## ZrSiTe [P4/nmm], r2SCAN structure
HSE06 + Boltzmann transport with a constant mean free path results
remark: the same calculation in r2SCAN missed its lab check; without dispersion, so weakly bound layers or chains may lie too far apart; so anisotropic that a polycrystal's value can lie far from the mean
normal Hall coefficient at 295 K (low field along a, negative for n-type conduction): -14.4 ×10⁻¹⁰ m³/C
weak-field ordinary Hall constant at 295 K for a c-axis field (positive if hole-like): 1.12 ×10⁻¹⁰ m³/C
low-field ordinary Hall constant at 295 K, averaged over field directions (positive if hole-like): -9.23 ×10⁻¹⁰ m³/C

## Al2Pd5Y [I4/mmm], r2SCAN structure
LAK + Boltzmann transport with a constant mean free path results
remark: the same calculation in r2SCAN missed its lab check; the mean Hall coefficient's sign depends on the scattering that is assumed; so anisotropic that a polycrystal's value can lie far from the mean
normal Hall coefficient at 295 K (low field along a, negative for n-type conduction): 0.104 ×10⁻¹⁰ m³/C
weak-field ordinary Hall constant at 295 K for a c-axis field (positive if hole-like): 2.21 ×10⁻¹⁰ m³/C
low-field ordinary Hall constant at 295 K, averaged over field directions (positive if hole-like): 0.805 ×10⁻¹⁰ m³/C